1L-MgAl2Se4/1L-Bi2Se3
functional: r²SCAN+rVV10 with HSE06 band edges
remark: unreliable, as it has next to no gap
conduction band offset ΔE_c (positive if lower in Bi2Se3): 2.193 eV

SrCuAs in P63/mmc, point defect O_As
functional: HSE06
(+1/0) charge transition level above the VBM: 0.01 eV
(+1/0) charge transition level below the CBM: 0.53 eV
(0/-1) charge transition level above the VBM: 0.33 eV
(0/-1) charge transition level below the CBM: 0.21 eV

γ-In2Se3 in P61, conduction electrons
functional: HSE06 + SOC
Seebeck coefficient (1e+18 cm⁻³ doping, 600 K): -346 μV/K
Seebeck coefficient (1e+19 cm⁻³ doping, 600 K): -165 μV/K
Seebeck coefficient (1e+20 cm⁻³ doping, 600 K): -53 μV/K

Ba2VN3 in Cmce, point defect O_N, Wyckoff position 8f (0, 0.1, 0.37)
functional: r²SCAN with HSE06 band edges
remark: further charges may be stable
(+1/0) charge transition level below the CBM: 0.04 eV

Mn4Co8Ge3Si in R-3m
functional: r²SCAN + SOC
MAE density: 0.0077 MJ/m³
E_MCA: 0.0007 meV per magnetic atom

AuGeS in Amm2, gold-197 Mössbauer spectra
functional: r2SCAN
Au quadrupole splitting: 2.64 mm/s
Au-site V_zz: 24.9 ×10²¹ V/m²
electric field gradient asymmetry η at the gold nucleus: 0.03

Ag(001) coating on Sr-ended SrMoO3(001) (cubic perovskite type)
functional: r²SCAN+rVV10
separation between the metal and substrate slabs: 2.94 Å

CuAuSe4 in P2/c, gold-197 Mössbauer spectra
functional: r2SCAN
Au quadrupole splitting: 2.42 mm/s
Au-site V_zz: 22.2 ×10²¹ V/m²
electric field gradient asymmetry η at the gold nucleus: 0.40

MnRu3Ga2 in Cmmm
functional: r²SCAN + SOC
m_orb(Mn) for M ∥ b: 0.022 μ_B
local orbital moment on Mn for spin quantisation along the a axis: 0.027 μ_B

monoclinic ZrO2, N_O–Sr_Zr center
functional: HSE06
total spin moment for q = +3: 0 μ_B
total spin moment for q = +2: 1 μ_B
total spin moment for q = -1: 0 μ_B
total spin moment for q = -3: 0 μ_B

Mg2Ir2Zn3 in C2/m
functional: r2SCAN
absolute value of the nuclear quadrupole coupling constant of iridium: 383 MHz
highest Ir NQR frequency: 217 MHz

InNbSeS in P3m1
functional: r2SCAN
universal anisotropy factor A_U: 3.5

CaGeTe2 in Pm
functional: r²SCAN+rVV10 and r²SCAN
hole effective mass including the polaron correction: 0.69 m_e

Ruddlesden–Popper NaPrTiO4, neutral point defect V_Pr, Pr-rich
functional: r2SCAN
unrelaxed defect formation energy: 14.54 eV

Ca2Co2Ge2N in C2/m
functional: r²SCAN + SOC
m_orb(Co) for M ∥ [0.44 0.75 1]: 0.066 μ_B
m_orb(Co) for M ∥ [0.81 1 −0.53]: 0.055 μ_B

Ca3La4O9 in R3
functional: GW (G0W0@r²SCAN)
calculated energy gap: 5.41 eV